Q: What does PET-MAD-S 1.6 (machine-learned potential) give for ordered Cs<sub>0.5</sub>Rb<sub>0.5</sub>Cl (P4/mmm, no. 123) (+2% biaxial strain in the (001) plane, other dimensions held)?
A: The E<sub>strain</sub> is 3.876 meV/atom and the direction-averaged in-plane stress σ<sub>ip</sub> (positive for tension) is 0.897 GPa.

Q: What does PET-OMat-S (machine-learned potential) give for Nb<sub>2</sub>MoRu<sub>9</sub> (P4/mmm, no. 123)?
A: The atomic volume is 15 Å³/atom.